DFT results

Formula	Case	Functional	Remark	Result
O_i point defect near the interface of a-Al2O3 on a-SiO2	layer: amorphous SiO2, distance from interface 2: 0.1 Å, bonded atoms: 1 Al + 1 O (charge +1), 3 Al (charge -2)	TASK	one site in one model; the same calculation in HSE06 missed its lab check	defect effective U parameter centered on charge state -1 -0.18 eV
a Si vacancy near the interface of SiO2 on 4H-SiC(1-100)	0.2 Å into the 4H-SiC from interface 2, at a site bonded to 3 C + 1 O	HISS	one site in one model; the defect moves or rebonds away from this site; the same calculation in HSE06 missed its lab check	defect effective U parameter centered on charge state +1 0.84 eV
a P vacancy near the interface of pseudomorphic In0.5Ga0.5P on GaAs(001)	3.5 Å into the In0.5Ga0.5P from interface 1, at a site bonded to 2 Ga + 2 In	HISS	one site in one model; the same calculation in HSE06 missed its lab check	defect effective U parameter centered on charge state 0 0.16 eV
interstitial H near the interface of amorphous Al2O3 on bixbyite In2O3(001)	2.6 Å into the bixbyite In2O3 from interface 2, bonded to 1 O at charge +1, bonded to 1 In at charge -1	TASK	one site in one model; the same calculation in HSE06 missed its lab check	defect effective U parameter centered on charge state 0 -3.28 eV
near-interface Zn_Al in an a-Al2O3/a-InGa3Zn2O8 stack	layer: amorphous Al2O3, distance from interface 2: 1.3 Å, bonded atoms: 4 O	TASK	one site in one model; involves a charge at which the stack's own anions bond to each other; a charge may be bound only by the small cell; the same calculation in HSE06 missed its lab check	defect effective U parameter centered on charge state 0 0.94 eV
Al vacancy near the interface of Si3N4 on the polar faces of Al0.25Ga0.75N	interface 2: N-polar Al0.25Ga0.75N(000-1) against Si3N4, site 1.4 Å into Al0.25Ga0.75N with 4 N neighbours	TASK	one site in one model; includes a wider rearrangement of the stack; not converged with the cell's size; the same calculation in HSE06 missed its lab check	defect effective U parameter centered on charge state -2 1.06 eV
gallium on the silicon site near the interface of Si3N4 on polar-face GaN	5.6 Å from the Ga-face GaN (0001) interface (interface 1) into the amorphous Si3N4, bonded to 4 N	HISS	one site in one model; includes a wider rearrangement of the stack; involves a charge at which the stack's own anions bond to each other; its depth differs with its charge; the same calculation in HSE06 missed its lab check	defect effective U parameter centered on charge state 0 0.03 eV
interstitial-type B defect near the boundary of a SiO2 layer on Si3N4	1.1 Å into the amorphous Si3N4 from interface 2, bonded to 1 N + 2 O at charge +3, bonded to 1 N + 1 O + 1 Si at charge -1	HISS	one site in one model; includes a wider rearrangement of the stack; its rebonding leaves an atom further out short of a bond; the defect moves or rebonds away from this site; the same calculation in HSE06 missed its lab check	defect effective U parameter centered on charge state +2 -1.31 eV; defect effective U parameter centered on charge state +1 2.42 eV
V_Ga near the SiO2/GaN(1-100) interface	4.3-Å depth into GaN relative to interface 2, bonded to 4 N atoms	TASK	one site in one model; the same calculation in HSE06 missed its lab check	defect effective U parameter centered on charge state -1 0.53 eV; defect effective U parameter centered on charge state -2 0.55 eV
N replacing O near the interface between an Al2O3 overlayer and Al0.25Ga0.75N(0001)	4.7 Å from the Ga-face Al0.25Ga0.75N (0001) interface (interface 1) into the amorphous Al2O3, bonded to 3 Al	hybrid DFT (HSE06)	one site in one model; includes a wider rearrangement of the stack; this method missed its lab check	defect effective U parameter centered on charge state +2 1.97 eV; defect effective U parameter centered on charge state +1 -0.72 eV; defect effective U parameter centered on charge state 0 0.61 eV
C_i close to the Si(001)–Si4O5N2 boundary	0.7 Å into the Si from interface 2, bonded to 1 H + 3 Si at charge +2, bonded to 3 Si at charge -2	hybrid DFT (HSE06)	one site in one model; the defect moves or rebonds away from this site; this method missed its lab check	defect effective U parameter centered on charge state +1 0.14 eV
V_O near the SiO2/Si(110) interface	layer: amorphous SiO2, distance from interface 2: 3.4 Å, bonded atoms: 2 Si	DFT (r2SCAN)	one site in one model; the carrier is trapped on other atoms nearby; its rebonding leaves an atom further out short of a bond; the same calculation in HSE06 missed its lab check	defect effective U parameter centered on charge state +1 -1.21 eV
an In vacancy near the interface of pseudomorphic In0.5Ga0.5As on InP(001)	8.1 Å into the In0.5Ga0.5As from interface 1, at a site bonded to 4 As	TASK	one site in one model; the defect moves or rebonds away from this site; the same calculation in HSE06 missed its lab check	defect effective U parameter centered on charge state -1 0.48 eV
Al vacancy near the interface of SiO2 on the polar faces of Al0.25Ga0.75N	5.8 Å from interface 1 toward the Al0.25Ga0.75N bulk, metal-polar (0001) Al0.25Ga0.75N/SiO2 boundary, bonds to 4 N	TASK	one site in one model; the defect moves or rebonds away from this site; not converged with the cell's size; an unsure charge correction; the same calculation in HSE06 missed its lab check	defect effective U parameter centered on charge state +3 1.04 eV
Te on Si's site near the interface of pseudomorphic Si0.75Ge0.25 on Si(001)	2.1 Å into the Si0.75Ge0.25 from interface 1, at a site bonded to 4 Si	HISS	one site in one model; includes a wider rearrangement of the stack; the same calculation in HSE06 missed its lab check	defect effective U parameter centered on charge state +1 0.25 eV
near-interface Zn_Hf in an a-HfO2/a-InGa3Zn2O8 stack	layer: amorphous HfO2, distance from interface 2: 2.5 Å, bonded atoms: 6 O	DFT (r2SCAN)	one site in one model; includes a wider rearrangement of the stack; involves a charge at which the stack's own anions bond to each other; the same calculation in HSE06 missed its lab check	defect effective U parameter centered on charge state +2 0.51 eV
H_i close to the Si(001)–Al2O3 boundary	amorphous Al2O3 against the lower Si(001) face, interface 2, 1.0 Å into the Al2O3, with 1 O bond(s) at charge +1 and 1 Si bond(s) at charge -1	TASK	one site in one model; its rebonding leaves an atom further out short of a bond; its depth differs with its charge; the same calculation in HSE06 missed its lab check	defect effective U parameter centered on charge state 0 -1.91 eV
O vacancy near the o-HfO2(100)/a-SiO2 interface	layer: amorphous SiO2, distance from interface 1: 3.0 Å, bonded atoms: 2 Si	HISS	one site in one model; the same calculation in HSE06 missed its lab check	defect effective U parameter centered on charge state +1 -0.96 eV
indium on the arsenic site near the HfO2/indium-terminated InAs(001) interface	8.2 Å from interface 1 toward the InAs bulk, top cation-terminated (001) InAs/HfO2 boundary, bonds to 4 In	hybrid DFT (HSE06)	one site in one model; includes a wider rearrangement of the stack; not converged with the cell's size; this method missed its lab check	defect effective U parameter centered on charge state +2 0.26 eV
V_Ga near the interface of pseudomorphic Al0.5Ga0.5N on GaN(0001)	1.0-Å depth in GaN relative to interface 1, (0001) (Ga-polar) GaN face adjoining Al0.5Ga0.5N, bonded to 4 N atoms	HISS	one site in one model; the same calculation in HSE06 missed its lab check	defect effective U parameter centered on charge state -1 0.50 eV; defect effective U parameter centered on charge state -2 0.42 eV
an O vacancy near the interface of amorphous Y2O3 on amorphous SiO2	1.3 Å into the amorphous Y2O3 from interface 1, at a site bonded to 4 Y	HISS	one site in one model; not converged with the cell's size; a lower structure may be missing; the same calculation in HSE06 missed its lab check	defect effective U parameter centered on charge state +1 0.54 eV
O at an interstitial site near the interface between the MoS2 monolayer and its amorphous Al2O3 overlayer	2.1 Å inside amorphous Al2O3 from interface 1, 1×Al + 1×O bonding in charge state +2, 2×Al + 1×H in charge state -2	r2SCAN+rVV10	one site in one model; includes a wider rearrangement of the stack; not converged with the cell's size; an unsure charge correction; its depth differs with its charge; the same calculation in HSE06 missed its lab check	defect effective U parameter centered on charge state +1 -1.14 eV
V_O near the HfSiO4/Si(001) interface	in a-HfSiO4 at a distance of 4.0 Å from interface 1, where the upper Si(001) surface meets HfSiO4, position coordinated to 2 Hf and 1 Si	TASK	one site in one model; includes a wider rearrangement of the stack; a nearby site is lower; a lower state of another sort isn't counted; the defect moves or rebonds away from this site; not converged with the cell's size; a lower structure may be missing; the same calculation in HSE06 missed its lab check	defect effective U parameter centered on charge state +1 1.04 eV
O_i point defect near the interface of a-HfO2 on a-InGaZnO4	site 6.9 Å deep on the a-InGaZnO4 side of interface 2, coordination 1 In + 1 O + 1 Zn for q = 0, 1 Ga + 3 Zn for q = -2	TASK	one site in one model; includes a wider rearrangement of the stack; the defect moves or rebonds away from this site; not converged with the cell's size; its depth differs with its charge; the same calculation in HSE06 missed its lab check	defect effective U parameter centered on charge state -1 -1.23 eV
an O vacancy near the interface of amorphous HfO2 on amorphous Al2O3	0.1 Å into the amorphous Al2O3 from interface 1, at a site bonded to 1 Al + 2 Hf	TASK	one site in one model; the same calculation in HSE06 missed its lab check	defect effective U parameter centered on charge state -1 0.69 eV
O_i point defect near the interface of a-ZrO2 on a-SiO2	0.8 Å deep in the amorphous ZrO2 measured from interface #1, number of bonds: 2 to O for charge +2 e, 3 to Zr for charge -2 e	HISS	one site in one model; the defect moves or rebonds away from this site; not converged with the cell's size; its depth differs with its charge; the same calculation in HSE06 missed its lab check	defect effective U parameter centered on charge state +1 -0.48 eV; defect effective U parameter centered on charge state 0 1.25 eV; defect effective U parameter centered on charge state -1 -1.21 eV
near-interface In_Hf in an a-HfO2/a-InGaZn4O7 stack	layer: amorphous HfO2, distance from interface 2: 1.1 Å, bonded atoms: 6 O	TASK	one site in one model; involves a charge at which the stack's own anions bond to each other; not converged with the cell's size; the same calculation in HSE06 missed its lab check	defect effective U parameter centered on charge state 0 -0.11 eV
O monovacancy close to the am-SiO2/beta-Ga2O3(-201) heterointerface	layer: amorphous SiO2, distance from interface 1: 3.0 Å, bonded atoms: 2 Si	DFT (r2SCAN)	one site in one model; not converged with the cell's size; the same calculation in HSE06 missed its lab check	defect effective U parameter centered on charge state +1 -2.51 eV
oxygen interstitial (O_i) in amorphous In-Ga oxide with In:Ga = 1:5	at a site where it relaxes in charge state 0 to a peroxide ion, with O–Ga bonds of 1.97 and 2.01 Å on one O and 1.92 and 2.02 Å on the other	DD-PBE0	a learned potential made the glass; not checked against measurements, and a related check on crystals missed; a single hole may be bound too weakly; one site in one model; includes a lasting rearrangement of the glass; a lower form of another sort isn't counted	U_eff -1.90 eV
vacant oxygen site near the boundary between (11-20)-oriented ZnO and its amorphous Al2O3 overlayer	layer: amorphous Al2O3, distance from interface 2: 5.3 Å, bonded atoms: 3 Al	HISS	one site in one model; a nearby site is lower; a lower state of another sort isn't counted; not converged with the cell's size; a lower structure may be missing; the same calculation in HSE06 missed its lab check	defect effective U parameter centered on charge state +1 -2.02 eV
interstitial H near the h-BN/monolayer WSe2 interface	3.3 Å into the h-BN from interface 2, bonded to 1 N at charge +1, bonded to 2 B at charge -1	HISS	one site in one model; includes a wider rearrangement of the stack; not converged with the cell's size; the same calculation in HSE06 missed its lab check	defect effective U parameter centered on charge state 0 -1.66 eV
near-interface carbon interstitial in Al2O3/4H-SiC(0001)	4.0 Å from interface 2 on the amorphous Al2O3 side, C face (000-1) of 4H-SiC, q = +2: 1 Al + 2 O bonds, q = -4: 5 Al bonds	TASK	one site in one model; includes a wider rearrangement of the stack; not converged with the cell's size; the same calculation in HSE06 missed its lab check	defect effective U parameter centered on charge state +1 -1.00 eV